First-principles data

wurtzite AlN (P63mc), Ga on Al's site next to O on N's site, charge -1 / r2SCAN meta-GGA (remark: such values missed their lab check, which had only other elements) / initial-state Al 2p binding-energy shift from the perfect crystal (one atom 5.1 Å from the defect's centre): -0.56 eV
corundum (aluminium oxide), C(O)-Cl(O) associate, q = +1 / r2SCAN meta-GGA (remark: such values missed their lab check, which had only other elements) / initial-state Al 2p binding-energy shift from the perfect crystal (one atom 1.8 Å from the defect's centre): 0.22 eV / initial-state Al 2p binding-energy shift from the perfect crystal (one atom 2.3 Å from the defect's centre): -0.13 eV / initial-state Al 2p binding-energy shift from the perfect crystal (one atom 2.4 Å from the defect's centre): -0.13 eV / initial-state Al 2p binding-energy shift from the perfect crystal (one atom 2.6 Å from the defect's centre, the lower in value of 2 sorts there): 0.00 eV / initial-state Al 2p binding-energy shift from the perfect crystal (one atom 2.6 Å from the defect's centre, the higher in value of 2 sorts there): 0.56 eV / initial-state Al 2p binding-energy shift from the perfect crystal (one atom 2.8 Å from the defect's centre): 0.56 eV
zinc-blende AlAs (F-43m), C on As's site, charge -1 / r2SCAN meta-GGA (remark: such values missed their lab check, which had only other elements) / initial-state Al 2p binding-energy shift from the perfect crystal (mean over 4 atoms 2.0 Å from the defect's centre): -0.38 eV
rhombohedral LaAlO3 (R-3c), vacancy of Al next to a vacancy of O, charge -1 / r2SCAN meta-GGA (remark: such values missed their lab check, which had only other elements) / initial-state Al 2p binding-energy shift from the perfect crystal (one atom 3.9 Å from the defect's centre): -0.38 eV / initial-state Al 2p binding-energy shift from the perfect crystal (one atom 4.0 Å from the defect's centre): -0.37 eV / initial-state Al 2p binding-energy shift from the perfect crystal (one atom 4.8 Å from the defect's centre): -0.42 eV